First-principles data

| crystal | space group | case | method | result |
|---|---|---|---|---|
| chromium cobalt phosphide Cr2Co4P3 | P-6 | - | DFT (r2SCAN) | theoretical density 7.14 g/cm³; E_coh 4.51 eV per atom; DOS(EF) 0.313 per eV per atom |
| iron nickel silicide FeNiSi | F-43m | - | DFT (r2SCAN) | highest magnetic moment on any atom 3.21 μ_B; saturation magnetization 1.12 T; absolute DOS spin polarization at EF 25 %; E(lowest non-FM order) − E(FM) 20 meV per magnetic atom |
| HgBeTe2 | I-42d | (114) surface | r²SCAN+rVV10 | surface energy 0.50 J/m² |
| LaNi intermetallic | P6_3/mmc | - | DFT (r2SCAN) | net magnetic moment μ 0.00 μB/atom |